Relaxed structures from a DFT study of the reaction Si-O + CH3OH → Si-OCH3 + H-O of one molecule with one Si-O bond in organosilicate glass (SiCOH) with one methyl group to three Si (modelled as Si30C10O55H30)

They can include metastable forms, forms that only their symmetry keeps from distorting, and reference structures, such as a clean host or a free molecule. Many lattices were held, and may come from another functional. Learned potentials proposed many of the starting structures, and made any amorphous part.

A cell of the film after the gas was taken out (10 C, 30 H, 55 O and 30 Si atoms), relaxed in r2SCAN+rVV10:
125
Lattice="11.9512 -0.0943 0.067 -0.0942 12.1278 0.0674 0.0664 0.0679 11.9111" pbc="T T T"
Si 2.775 2.35 0.234
O 2.619 5.842 0.155
Si 9.55 11.714 0.327
O 2.999 10.611 0.451
O 8.791 3.572 0.646
C 7.869 11.043 0.619
Si 8.393 5.156 0.668
O 3.494 1.039 0.859
O 9.764 6.034 0.865
H 7.91 10.003 0.957
O 0.365 6.825 1.306
O 1.863 2.997 1.384
H 7.326 11.63 1.366
O 11.57 4.26 1.514
Si 2.771 11.783 1.543
O 10.522 11.508 1.631
O 1.17 12.005 1.705
Si 11.069 5.768 1.777
H 6.304 4.903 1.895
O 11.545 1.777 2.143
C 7.23 5.467 2.052
H 6.971 6.528 2.121
Si 0.478 3.207 2.157
Si 11.789 0.195 2.312
H 7.666 5.156 3.008
H 4.292 2.557 3.104
H 9.77 8.584 3.092
H 4.579 11.078 3.063
C 3.5 11.241 3.136
H 5.305 1.117 3.267
O 10.656 5.937 3.332
H 11.498 8.473 3.448
H 3.037 10.281 3.395
H 8.664 10.948 3.384
H 6.004 2.718 3.518
H 10.674 10.018 3.595
C 5.108 2.106 3.68
O 0.847 3.585 3.676
C 10.561 8.949 3.754
H 8.119 0.361 3.911
H 5.468 5.932 3.852
H 3.297 11.936 3.954
O 11.684 12.017 3.964
H 7.049 11.016 4.104
C 8.07 11.411 4.174
O 2.711 5.035 4.819
H 4.795 7.285 4.761
Si 10.57 5.658 4.924
C 5.242 6.291 4.858
Si 1.267 4.343 5.034
O 10.788 2.011 5.19
O 9.626 4.371 5.236
Si 11.412 0.519 5.337
O 0.122 5.432 5.394
H 6.186 6.387 5.405
Si 4.745 2.13 5.482
Si 10.199 8.575 5.514
Si 4.087 5.15 5.698
O 9.944 6.958 5.658
O 3.303 1.467 5.883
Si 8.742 11.066 5.858
O 8.303 2.193 5.964
Si 9.735 2.943 5.997
O 4.74 3.685 5.953
O 8.91 9.446 6.07
O 10.23 11.692 6.097
O 0.808 0.69 6.155
O 1.394 3.277 6.245
O 5.86 1.299 6.316
H 4.46 8.98 6.45
O 11.49 8.965 6.421
Si 1.903 1.785 6.626
Si 7.362 1.247 6.902
O 7.77 11.822 6.938
H 4.278 10.634 7.056
O 3.697 5.712 7.158
C 4.453 9.594 7.356
O 10.239 3.136 7.518
O 1.679 9.216 7.824
H 5.446 9.536 7.811
Si 0.066 9.161 7.866
H 5.871 6.703 8.125
O 2.056 1.701 8.235
O 1.269 5.977 8.163
H 7.632 6.558 8.298
O 7.429 1.838 8.389
Si 2.855 6.014 8.476
Si 3.144 9.043 8.513
O 11.434 10.379 8.67
C 6.696 6.736 8.84
O 11.491 7.792 8.786
H 5.029 0.569 8.998
Si 10.672 3.663 8.979
O 10.748 5.282 8.974
O 3.287 7.487 8.991
Si 0.02 6.404 9.115
H 4.126 2.046 9.321
O 0.202 3.236 9.304
H 6.747 7.744 9.265
Si 1.08 1.901 9.517
O 6.371 3.995 9.533
O 0.056 0.667 9.631
Si 6.536 2.375 9.646
O 3.183 4.943 9.643
C 4.963 1.437 9.663
O 3.207 9.902 9.891
O 9.612 3.17 10.07
Si 11.614 11.148 10.075
Si 6.519 5.49 10.173
H 4.746 1.062 10.665
O 0.518 6.402 10.654
O 1.957 2.007 10.858
O 0.876 10.619 10.865
O 10.266 11.031 10.95
O 7.41 2.077 10.992
O 7.818 5.605 11.142
O 5.203 5.758 11.13
Si 3.746 5.067 11.164
Si 2.271 9.894 11.209
Si 8.914 2.535 11.381
H 7.362 11.141 11.598
O 3.916 3.56 11.748
O 1.954 8.398 11.71
O 9.723 1.25 11.887
Si 1.406 6.905 11.909

A cell of the film with the gas or its products, at a minimum along the reaction's path (11 C, 34 H, 56 O and 30 Si atoms), relaxed in r2SCAN+rVV10:
131
Lattice="11.9512 -0.0943 0.067 -0.0942 12.1278 0.0674 0.0664 0.0679 11.9111" pbc="T T T"
O 2.53 5.881 0.085
O 9.627 1.214 0.15
Si 2.708 2.454 0.253
O 2.969 10.665 0.447
Si 9.627 11.728 0.377
Si 8.253 5.155 0.638
O 8.562 3.552 0.66
C 8 10.953 0.726
O 9.662 5.979 0.803
O 3.366 1.129 0.9
H 8.107 9.927 1.091
O 0.269 6.731 1.345
O 1.831 3.21 1.368
H 7.428 11.527 1.457
O 11.373 4.188 1.601
O 10.729 11.474 1.568
Si 2.881 11.8 1.595
Si 10.922 5.726 1.781
H 6.145 5.066 1.864
C 7.105 5.574 2.009
H 6.915 6.652 2.045
O 11.72 1.711 2.126
O 1.351 11.863 2.142
Si 0.453 3.244 2.184
Si 11.892 0.145 2.414
H 5.09 11.268 2.405
C 4.096 11.291 2.866
H 7.518 5.267 2.976
H 4.276 3.018 3.102
H 9.77 8.669 3.066
H 5.24 1.536 3.157
H 3.864 10.276 3.206
O 10.427 5.976 3.303
H 8.835 11.133 3.356
H 11.479 8.471 3.474
H 5.981 3.079 3.569
H 10.733 10.061 3.575
C 5.061 2.488 3.655
O 0.792 3.637 3.706
C 10.561 9.004 3.745
H 4.127 11.947 3.734
H 8.235 0.539 3.845
H 5.376 6.161 3.929
H 7.161 11.192 3.922
O 11.601 -0.052 3.993
C 8.171 11.585 4.093
H 4.553 7.501 4.729
O 2.613 5.16 4.81
Si 10.424 5.765 4.909
C 5.067 6.55 4.903
Si 1.159 4.487 5.026
H 2.194 11.539 5.088
O 10.611 2.143 5.171
O 9.495 4.5 5.326
O 0.011 5.598 5.297
Si 11.267 0.675 5.394
Si 4.642 2.401 5.446
H 5.971 6.743 5.49
Si 10.128 8.68 5.497
O 9.817 7.076 5.64
H 3.826 11.07 5.617
O 3.146 1.816 5.742
Si 3.955 5.353 5.728
H 2.484 9.901 5.735
C 2.762 10.959 5.823
Si 8.671 11.206 5.826
O 8.142 2.321 5.995
Si 9.583 3.051 6.041
O 4.696 3.931 6.003
O 8.85 9.585 6.01
O 0.666 0.936 6.195
O 10.114 11.87 6.237
O 5.684 1.467 6.27
O 1.221 3.499 6.302
O 11.407 9.042 6.438
Si 1.807 2.015 6.622
H 4.617 8.707 6.728
O 7.562 11.9 6.804
Si 7.181 1.33 6.864
O 2.562 11.447 7.148
O 3.482 5.882 7.178
H 1.611 11.432 7.326
H 4.718 10.295 7.523
O 10.102 3.174 7.565
C 4.571 9.227 7.687
O 1.612 8.945 7.812
Si 0.005 9.091 7.879
H 7.507 5.95 8.03
H 5.806 6.457 7.998
O 2.038 1.951 8.224
O 1.065 5.93 8.224
H 5.402 8.861 8.298
O 7.267 1.795 8.392
Si 2.651 5.979 8.538
C 6.699 6.395 8.624
Si 3.032 8.903 8.625
O 11.568 10.366 8.713
O 11.282 7.77 8.758
H 7.014 7.407 8.892
Si 10.524 3.661 9.045
O 10.553 5.281 9.097
H 4.092 1.642 9.194
Si 11.783 6.314 9.236
O 3.059 7.38 9.24
H 5.116 0.215 9.299
O 0.065 3.269 9.361
O 0.142 0.684 9.543
Si 1.053 2.009 9.513
O 3.032 4.831 9.615
Si 6.425 2.206 9.728
O 6.21 3.819 9.7
C 4.907 1.187 9.761
O 2.981 9.868 9.924
O 9.486 3.099 10.125
Si 6.421 5.377 10.122
Si 11.628 11.208 10.085
O 0.366 6.501 10.689
H 4.571 0.989 10.78
O 1.886 2.106 10.883
O 10.225 11.177 10.876
O 7.366 1.865 11.018
O 5.09 5.812 10.99
O 0.771 10.71 11.04
Si 3.654 5.086 11.104
O 7.699 5.591 11.1
Si 2.148 9.919 11.3
Si 8.805 2.47 11.45
H 7.49 10.992 11.706
O 3.894 3.612 11.752
Si 1.296 6.926 11.941
O 1.801 8.451 11.869

A cell of the film with the gas or its products, at a minimum along the reaction's path (11 C, 34 H, 56 O and 30 Si atoms), relaxed in r2SCAN+rVV10:
131
Lattice="11.9512 -0.0943 0.067 -0.0942 12.1278 0.0674 0.0664 0.0679 11.9111" pbc="T T T"
O 2.397 5.779 0.065
Si 9.632 11.737 0.184
O 2.872 10.518 0.421
Si 2.425 2.423 0.453
O 8.38 3.346 0.533
C 7.941 11.109 0.525
Si 8.141 4.96 0.692
O 3.041 0.983 0.842
O 9.547 5.759 0.93
H 7.971 10.076 0.886
O 0.118 6.671 1.2
H 7.427 11.72 1.273
O 10.663 11.416 1.409
O 11.407 4.08 1.597
Si 2.701 11.643 1.579
O 1.955 3.185 1.801
Si 10.888 5.594 1.806
H 6.018 4.951 1.936
C 7.027 5.336 2.104
O 11.774 1.612 2.19
H 6.957 6.424 2.21
O 1.192 11.607 2.19
H 4.779 2.977 2.299
Si 0.431 3.171 2.317
Si 11.767 0.019 2.36
H 5.338 1.315 2.51
H 4.928 11.164 2.507
C 3.901 11.167 2.887
C 5.348 2.312 2.955
H 6.386 2.659 2.976
H 7.404 4.932 3.051
H 9.592 8.401 3.062
H 3.66 10.139 3.181
H 11.335 8.417 3.346
H 8.677 11.011 3.296
O 10.558 5.852 3.378
H 10.431 9.926 3.355
C 10.388 8.882 3.64
H 5.011 6.51 3.72
H 8.224 0.478 3.764
H 3.844 11.796 3.777
O 0.522 3.621 3.85
H 7.04 11.22 3.942
O 11.125 11.926 3.931
C 8.087 11.531 4.049
O 3.095 1.774 4.648
Si 4.668 2.315 4.658
O 2.435 5.259 4.765
C 4.914 6.62 4.804
Si 10.394 5.679 4.989
H 4.434 7.584 5.002
Si 1.089 4.438 5.111
O 10.514 2.077 5.198
H 5.92 6.64 5.235
Si 11.154 0.587 5.269
O 4.646 3.819 5.279
O 9.398 4.446 5.354
Si 10.093 8.647 5.437
Si 3.907 5.251 5.488
O 5.606 1.363 5.611
O 11.852 5.338 5.638
O 9.809 7.04 5.644
O 0.748 0.801 5.694
Si 8.603 11.177 5.79
Si 2.012 1.794 5.87
O 8.013 2.31 6.004
O 8.826 9.559 5.988
Si 9.476 2.985 6.059
O 1.488 3.293 6.208
O 10.04 11.85 6.245
O 11.429 9.053 6.291
H 4.307 9.684 6.427
Si 6.901 1.281 6.597
H 4.089 11.901 6.647
O 7.427 11.888 6.699
H 2.42 11.363 7.024
O 2.882 1.276 7.14
O 3.657 5.429 7.084
H 5.225 8.462 7.307
C 3.23 12.043 7.302
C 4.59 9.345 7.426
O 9.974 3.07 7.598
O 1.721 9.103 7.646
Si 0.097 9.19 7.71
H 5.206 10.123 7.886
O 1.232 5.985 8.017
H 5.779 6.117 7.981
O 6.472 1.721 8.075
H 7.525 6.061 8.294
H 3.518 11.869 8.34
Si 2.803 5.871 8.368
H 2.757 1.811 8.522
Si 3.131 8.889 8.459
O 11.603 10.46 8.521
O 11.475 7.845 8.633
O 10.71 5.323 8.696
C 6.547 6.29 8.736
Si 10.677 3.718 8.903
O 3.279 7.328 8.888
Si 11.919 6.341 9.002
H 6.549 7.35 9.007
O 0.23 3.263 9.067
O 2.525 1.933 9.475
O 0.107 0.748 9.561
O 3.024 4.835 9.576
Si 6.424 2.081 9.662
O 6.165 3.679 9.822
Si 0.984 2.073 9.872
O 3.076 9.718 9.859
Si 11.644 11.222 9.942
H 4.23 1.059 10.23
Si 6.317 5.251 10.23
O 7.873 1.778 10.339
O 9.867 3.424 10.254
H 5.494 12.043 10.334
C 5.275 0.939 10.505
O 0.36 6.384 10.503
O 10.237 11.1 10.726
O 0.823 10.665 10.82
Si 3.519 4.958 11.114
O 4.99 5.624 11.127
Si 9.008 2.484 11.237
O 7.594 5.536 11.192
Si 2.137 9.812 11.177
O 1.13 2.358 11.469
H 7.419 11.198 11.515
H 5.359 1.067 11.588
O 3.614 3.457 11.722
O 1.702 8.348 11.694
Si 1.179 6.832 11.824
O 9.876 1.293 11.872

A cell of the film after the reaction (11 C, 34 H, 56 O and 30 Si atoms), relaxed in r2SCAN+rVV10:
131
Lattice="11.9512 -0.0943 0.067 -0.0942 12.1278 0.0674 0.0664 0.0679 11.9111" pbc="T T T"
O 2.393 5.771 0.066
Si 9.636 11.742 0.18
O 2.871 10.513 0.424
Si 2.428 2.418 0.454
O 8.377 3.344 0.536
C 7.946 11.116 0.524
Si 8.139 4.957 0.697
O 3.044 0.978 0.843
O 9.546 5.755 0.934
H 7.977 10.08 0.878
O 0.116 6.671 1.196
H 7.437 11.723 1.279
O 10.669 11.421 1.403
O 11.41 4.08 1.598
Si 2.703 11.64 1.582
O 1.958 3.182 1.802
Si 10.889 5.594 1.807
H 6.016 4.951 1.941
C 7.026 5.333 2.111
O 11.776 1.613 2.196
H 6.959 6.421 2.219
O 1.194 11.607 2.194
H 4.788 2.967 2.294
Si 0.434 3.172 2.319
Si 11.769 0.019 2.361
H 5.35 1.307 2.517
H 4.932 11.167 2.506
C 3.906 11.166 2.888
C 5.355 2.307 2.957
H 6.393 2.656 2.981
H 7.4 4.925 3.057
H 9.588 8.396 3.063
H 3.67 10.136 3.182
H 11.332 8.422 3.342
H 10.421 9.926 3.347
H 8.675 11.016 3.296
O 10.562 5.855 3.379
C 10.384 8.883 3.636
H 5.002 6.527 3.721
H 8.221 0.482 3.765
H 3.848 11.795 3.777
O 0.527 3.627 3.851
H 7.039 11.223 3.945
O 11.122 11.923 3.929
C 8.086 11.535 4.05
O 3.096 1.779 4.648
Si 4.669 2.317 4.658
O 2.436 5.267 4.768
C 4.912 6.629 4.806
Si 10.395 5.683 4.989
H 4.433 7.59 5.014
Si 1.09 4.444 5.114
O 10.51 2.08 5.189
H 5.922 6.647 5.231
Si 11.152 0.59 5.264
O 4.648 3.824 5.271
O 9.398 4.45 5.352
Si 10.093 8.651 5.435
Si 3.91 5.255 5.487
O 5.603 1.367 5.617
O 11.852 5.341 5.64
O 9.809 7.044 5.643
O 0.746 0.807 5.686
Si 8.604 11.182 5.791
Si 2.011 1.799 5.867
O 8.011 2.315 5.998
O 8.828 9.563 5.989
Si 9.475 2.987 6.053
O 1.489 3.297 6.21
O 10.04 11.856 6.245
O 11.431 9.055 6.287
H 4.319 9.691 6.433
Si 6.902 1.287 6.598
H 4.104 11.906 6.69
O 7.428 11.894 6.7
H 2.418 11.367 6.982
O 2.875 1.276 7.139
O 3.662 5.427 7.085
H 5.233 8.468 7.316
C 3.215 12.042 7.306
C 4.596 9.349 7.434
O 9.975 3.068 7.591
O 1.726 9.1 7.641
Si 0.101 9.187 7.706
H 5.207 10.127 7.9
O 1.236 5.979 8.015
H 5.786 6.103 7.98
O 6.48 1.73 8.076
H 7.53 6.055 8.303
Si 2.807 5.869 8.367
H 3.453 11.854 8.355
H 2.755 1.824 8.517
Si 3.133 8.889 8.459
O 11.608 10.455 8.521
O 11.48 7.841 8.627
O 10.711 5.322 8.692
C 6.55 6.281 8.739
Si 10.669 3.717 8.901
O 3.28 7.327 8.886
Si 11.922 6.337 8.998
H 6.546 7.343 9.005
O 0.218 3.259 9.078
O 2.526 1.952 9.47
O 0.122 0.74 9.557
O 3.028 4.834 9.576
Si 6.421 2.077 9.666
O 6.167 3.675 9.836
Si 0.985 2.073 9.872
O 3.073 9.716 9.859
Si 11.648 11.218 9.942
H 4.222 1.056 10.211
O 9.844 3.429 10.244
Si 6.316 5.248 10.236
H 5.483 12.034 10.308
O 7.865 1.766 10.351
C 5.265 0.929 10.49
O 0.36 6.382 10.499
O 10.238 11.105 10.721
O 0.819 10.655 10.826
Si 3.519 4.953 11.115
O 4.988 5.623 11.131
Si 9.002 2.484 11.236
O 7.591 5.539 11.2
Si 2.137 9.807 11.18
O 1.133 2.35 11.471
H 7.419 11.212 11.517
H 5.343 1.044 11.574
O 3.616 3.453 11.722
O 1.707 8.341 11.694
Si 1.179 6.827 11.822
O 9.884 1.299 11.865

A cell of the film after the gas was taken out (10 C, 30 H, 55 O and 30 Si atoms), relaxed in r2SCAN+rVV10:
125
Lattice="11.9512 -0.0943 0.067 -0.0942 12.1278 0.0674 0.0664 0.0679 11.9111" pbc="T T T"
Si 2.734 2.386 0.248
O 2.595 5.887 0.169
Si 9.508 11.739 0.347
O 2.962 10.655 0.459
C 7.831 11.052 0.634
O 8.743 3.612 0.665
Si 8.354 5.198 0.67
O 3.453 1.08 0.884
O 9.728 6.071 0.871
H 7.881 10.004 0.946
O 0.33 6.849 1.324
O 1.817 3.038 1.391
H 7.285 11.616 1.394
O 11.52 4.286 1.524
O 10.488 11.529 1.643
Si 2.735 11.818 1.56
O 1.134 12.031 1.729
Si 11.028 5.797 1.789
H 6.257 4.97 1.887
C 7.183 5.534 2.041
H 6.927 6.597 2.091
O 11.505 1.802 2.151
Si 0.432 3.236 2.167
Si 11.75 0.221 2.328
H 7.613 5.238 3.004
H 4.258 2.559 3.118
H 9.732 8.617 3.103
H 4.544 11.091 3.068
C 3.468 11.268 3.149
H 5.296 1.139 3.302
O 10.611 5.961 3.343
H 2.994 10.315 3.41
H 8.608 10.965 3.401
H 5.965 2.755 3.541
H 11.46 8.498 3.466
H 10.64 10.046 3.615
C 5.079 2.129 3.704
O 0.795 3.61 3.688
H 5.397 5.95 3.841
C 10.523 8.977 3.77
H 8.069 0.383 3.923
H 3.28 11.964 3.97
O 11.64 12.048 3.98
H 6.997 11.041 4.129
C 8.019 11.434 4.191
O 2.665 5.051 4.828
H 4.746 7.305 4.762
Si 10.526 5.682 4.936
C 5.191 6.308 4.852
Si 1.219 4.365 5.045
O 10.744 2.038 5.214
O 9.582 4.396 5.252
Si 11.368 0.545 5.356
O 0.078 5.458 5.407
H 6.144 6.401 5.383
Si 4.705 2.157 5.505
Si 10.155 8.6 5.528
Si 4.04 5.174 5.707
O 9.899 6.984 5.67
O 3.26 1.493 5.896
Si 8.696 11.091 5.873
O 8.26 2.221 5.991
Si 9.692 2.971 6.02
O 4.694 3.712 5.976
O 8.866 9.47 6.082
O 10.186 11.717 6.111
O 0.765 0.713 6.173
O 5.816 1.33 6.347
O 1.348 3.3 6.256
O 11.444 8.989 6.438
H 4.415 9.004 6.465
Si 1.86 1.81 6.639
Si 7.321 1.271 6.926
O 7.727 11.846 6.955
H 4.218 10.662 7.056
O 3.648 5.747 7.164
C 4.404 9.627 7.365
O 10.198 3.171 7.539
O 1.634 9.244 7.84
H 5.399 9.583 7.819
Si 0.02 9.188 7.883
H 5.815 6.722 8.131
O 2.018 1.731 8.247
O 1.225 6.006 8.18
H 7.579 6.579 8.283
O 7.393 1.853 8.417
Si 2.812 6.045 8.487
Si 3.1 9.073 8.526
O 11.39 10.407 8.687
C 6.649 6.756 8.836
O 11.447 7.819 8.804
H 5.006 0.573 9.04
Si 10.632 3.691 9.003
O 10.707 5.31 9.006
O 3.246 7.517 9.004
Si 11.932 6.339 9.204
H 4.089 2.05 9.32
O 0.164 3.265 9.322
H 6.703 7.764 9.261
Si 1.042 1.93 9.531
O 6.33 4.018 9.541
O 11.968 0.603 9.708
C 4.926 1.454 9.686
Si 6.496 2.399 9.668
O 3.147 4.976 9.655
O 3.162 9.93 9.906
O 9.575 3.189 10.094
Si 11.571 11.179 10.088
Si 6.483 5.514 10.175
H 4.697 1.096 10.692
O 0.489 6.437 10.672
O 1.922 2.031 10.872
O 0.833 10.652 10.882
O 7.365 2.109 11.016
O 10.222 11.069 10.962
O 7.789 5.635 11.135
O 5.173 5.787 11.139
Si 3.712 5.102 11.175
Si 2.229 9.93 11.226
Si 8.869 2.566 11.407
H 7.323 11.169 11.614
O 1.912 8.438 11.739
O 3.875 3.594 11.76
O 9.668 1.278 11.924
Si 1.373 6.94 11.929

A cell of the film with the gas or its products, at a minimum along the reaction's path (11 C, 34 H, 56 O and 30 Si atoms), relaxed in r2SCAN+rVV10:
131
Lattice="11.9512 -0.0943 0.067 -0.0942 12.1278 0.0674 0.0664 0.0679 11.9111" pbc="T T T"
Si 2.808 2.351 0.099
Si 9.533 11.678 0.195
O 3.023 10.597 0.29
O 8.836 3.548 0.445
Si 8.459 5.145 0.48
C 7.858 11.025 0.547
O 3.516 1.023 0.697
O 9.835 5.999 0.726
H 7.9 9.981 0.873
O 0.429 6.794 1.178
O 1.937 3.021 1.27
H 7.358 11.611 1.322
O 11.605 4.229 1.436
O 10.57 11.482 1.444
Si 2.817 11.76 1.393
O 1.222 11.955 1.596
H 6.375 4.885 1.723
Si 11.129 5.751 1.662
H 7.093 2.062 1.816
C 7.276 5.496 1.838
H 6.971 6.548 1.818
O 11.619 1.74 1.939
Si 0.541 3.171 2.035
H 9.409 2.209 2.107
Si 11.822 0.153 2.155
O 8.934 1.648 2.738
C 7.581 2.07 2.801
H 7.719 5.289 2.818
C 3.62 11.209 2.95
H 4.711 11.191 2.868
H 4.848 1.393 3.001
H 9.676 8.459 3.048
H 3.287 10.181 3.139
H 7.492 3.072 3.238
O 10.726 5.95 3.216
H 3.538 2.534 3.292
H 5.206 3.093 3.283
H 11.41 8.603 3.348
H 7.064 1.371 3.456
H 10.373 10.016 3.506
H 8.317 11.72 3.452
C 4.559 2.264 3.585
O 0.896 3.482 3.57
H 7.825 10.026 3.61
H 5.501 5.552 3.729
C 10.425 8.943 3.684
H 3.336 11.811 3.816
O 11.702 11.989 3.804
C 7.821 10.998 4.108
H 6.777 11.305 4.234
H 5.023 7.009 4.595
C 5.347 5.972 4.724
O 2.709 4.93 4.788
Si 10.594 5.592 4.793
Si 1.272 4.211 4.958
O 9.616 4.307 5.007
O 10.839 1.963 5.094
Si 11.368 0.435 5.181
H 6.31 5.977 5.246
O 0.113 5.29 5.301
Si 4.611 2.042 5.412
Si 10.178 8.51 5.456
O 9.986 6.88 5.565
Si 4.093 5.021 5.656
O 8.326 2.125 5.8
Si 9.739 2.899 5.815
Si 8.65 10.918 5.757
O 10.129 11.606 5.827
O 3.275 1.237 5.903
O 5.885 1.214 5.979
O 0.732 0.535 6.064
O 1.4 3.112 6.137
O 4.608 3.531 6.073
O 8.908 9.331 6.119
H 4.517 8.94 6.339
O 11.503 8.919 6.306
Si 1.843 1.606 6.556
Si 7.338 1.199 6.696
O 7.75 11.776 6.824
H 4.296 10.614 6.877
O 3.762 5.776 7.041
C 4.483 9.589 7.22
O 10.222 3.185 7.331
Si 0.094 9.152 7.742
O 1.705 9.22 7.655
H 5.467 9.564 7.697
O 1.315 5.958 8.035
H 5.885 6.775 8.008
O 1.98 1.542 8.163
O 7.328 1.838 8.165
H 7.649 6.656 8.165
Si 2.9 6.035 8.357
Si 3.158 9.059 8.367
O 11.461 10.375 8.544
H 4.902 0.704 8.748
C 6.714 6.798 8.719
O 11.557 7.786 8.693
Si 10.675 3.659 8.799
O 10.788 5.275 8.847
O 3.295 7.512 8.881
Si 0.07 6.385 8.995
O 0.185 3.189 9.136
H 4.068 2.183 9.209
H 6.751 7.792 9.177
O 6.403 4.034 9.336
Si 1.033 1.853 9.437
Si 6.499 2.409 9.445
C 4.895 1.524 9.474
O 3.248 4.96 9.513
O 11.949 0.546 9.701
O 3.182 9.935 9.734
O 9.597 3.141 9.863
Si 6.568 5.51 10.013
Si 11.582 11.099 9.982
H 4.702 1.084 10.455
O 0.576 6.357 10.532
O 1.933 2.039 10.755
O 7.385 2.088 10.784
O 0.842 10.558 10.771
O 10.21 10.953 10.816
O 7.898 5.596 10.949
Si 3.811 5.06 11.035
O 5.275 5.742 11.013
Si 2.272 9.879 11.068
Si 8.902 2.504 11.168
H 7.317 11.141 11.548
O 3.964 3.543 11.599
O 2.005 8.372 11.567
O 9.683 1.21 11.696
Si 1.465 6.879 11.779
O 2.754 5.898 11.945

A cell of the film with the gas or its products, at a minimum along the reaction's path (11 C, 34 H, 56 O and 30 Si atoms), relaxed in r2SCAN+rVV10:
131
Lattice="11.9512 -0.0943 0.067 -0.0942 12.1278 0.0674 0.0664 0.0679 11.9111" pbc="T T T"
Si 2.686 2.417 0.134
O 3.023 10.714 0.301
Si 8.272 5.578 0.406
C 7.803 10.842 0.491
O 8.281 3.981 0.551
O 9.796 6.166 0.682
O 3.238 1.123 0.938
H 7.875 9.875 0.999
O 1.803 3.319 1.139
H 7.253 11.538 1.129
O 8.905 1.726 1.248
O 0.422 6.629 1.293
O 11.309 4.156 1.436
O 10.453 11.491 1.403
H 7.137 7.452 1.514
Si 2.709 11.751 1.507
O 11.743 1.657 1.625
H 6.142 5.994 1.554
Si 10.986 5.723 1.676
C 7.166 6.365 1.651
O 1.106 11.684 1.799
Si 0.414 3.18 1.925
Si 11.725 0.133 2.12
C 8.725 2.261 2.547
H 7.683 2.545 2.726
H 9.353 3.141 2.711
H 7.52 6.164 2.668
H 4.683 11.162 2.862
H 9.668 8.571 3.035
C 3.599 11.183 3.006
H 4.141 2.294 3.227
O 10.517 5.85 3.233
H 3.269 10.157 3.204
H 9.012 1.485 3.262
H 11.415 8.495 3.313
H 5.399 1.065 3.392
H 8.466 10.97 3.353
O 0.704 3.331 3.508
H 10.557 10.018 3.532
H 5.791 2.768 3.633
O 11.465 0.126 3.707
C 10.48 8.94 3.67
C 5.025 2.002 3.804
H 5.558 5.387 3.81
H 3.367 11.781 3.892
H 7.492 0.045 4.022
H 6.963 10.459 4.137
C 7.802 11.162 4.2
H 4.842 6.891 4.385
O 2.666 4.736 4.588
C 5.232 5.92 4.707
Si 1.194 4.111 4.843
Si 10.53 5.562 4.837
O 0.102 5.256 5.192
Si 11.276 0.525 5.255
O 9.551 4.345 5.309
H 6.111 6.087 5.338
O 10.735 2.041 5.444
Si 10.207 8.521 5.44
Si 4.669 1.969 5.609
Si 3.956 4.941 5.581
O 10.014 6.901 5.587
Si 8.645 10.943 5.829
O 10.121 11.624 5.932
O 0.743 0.518 5.961
O 3.258 1.226 5.978
O 8.219 2.145 6.066
O 1.352 3.09 6.091
O 4.55 3.516 6.096
O 8.917 9.339 6.068
Si 9.616 2.963 6.17
O 11.532 8.936 6.289
O 5.819 1.199 6.449
H 4.502 8.846 6.412
Si 1.795 1.599 6.553
O 3.433 5.691 6.912
H 4.22 10.512 6.949
Si 7.336 1.136 7.002
O 7.752 11.715 6.961
C 4.45 9.496 7.292
O 9.954 3.22 7.731
Si 0.076 9.111 7.746
H 5.676 6.469 7.788
O 1.687 9.137 7.761
H 5.438 9.515 7.76
H 7.451 6.477 7.865
O 1.131 5.883 8.143
O 1.802 1.548 8.171
Si 2.736 5.917 8.33
C 6.533 6.636 8.443
Si 3.148 8.924 8.447
O 7.458 1.636 8.522
O 11.483 10.368 8.519
O 11.424 7.771 8.661
H 6.527 7.682 8.763
H 4.918 0.722 8.877
O 3.238 7.355 8.876
H 4.105 2.241 9.247
Si 10.491 3.679 9.198
O 10.657 5.292 9.165
Si 11.893 6.32 9.184
O 0.029 3.146 9.333
O 6.576 3.977 9.41
Si 0.924 1.824 9.5
O 3.164 4.831 9.454
C 4.889 1.559 9.581
Si 6.546 2.363 9.682
O 11.836 0.486 9.78
Si 6.55 5.533 9.908
O 3.247 9.718 9.862
Si 11.606 10.99 9.995
H 10.137 0.986 10.389
O 9.576 3.213 10.427
H 4.611 1.149 10.555
O 0.528 6.557 10.611
O 0.924 10.524 10.725
O 1.882 1.955 10.784
O 7.838 5.986 10.801
O 5.224 5.7 10.88
O 10.273 10.687 10.851
Si 3.765 5.023 10.963
O 9.525 0.904 11.143
O 7.243 2.098 11.118
Si 2.313 9.839 11.172
H 7.304 10.771 11.476
O 3.907 3.521 11.581
Si 8.683 2.597 11.723
O 2.749 5.919 11.866
Si 1.447 6.892 11.891
O 1.978 8.416 11.862
Si 9.531 11.563 12.019
